Compound & Symmetry & Case & Functional & Result \\
\hline
HfRh$_{2}$Zn & P4/mmm & neutral Rh vacancy, simulation box of 32 atoms & PBEsol & electronic density of states near the Fermi level (within about 0.4 eV) 0.319 states/eV per atom \\
Nb$_{5}$Ir$_{4}$Rh & P4/mmm & Pt incorporated on the Rh sublattice, 1/4 substitution & r²SCAN+SOC & electronic density of states near the Fermi level (within about 0.4 eV) 0.798 states/eV per atom \\
MnAl & Pm$\bar{3}$m & Pt incorporated on the Mn sublattice, 25% Pt-doped & HSE06 & electronic density of states near the Fermi level (within about 0.4 eV) 0.287 states/eV per atom; near-E$_{F}$ spin polarization -31.85 %; net μ$_{spin}$ per cell 10.76 μB; highest spin moment of any atom 3.872 μB \\
La$_{2}$Ni$_{4}$GaSi$_{3}$ & P$\bar{4}$m2 & - & AM05 & electronic density of states near the Fermi level (within about 0.4 eV) 0.712 states/eV per atom \\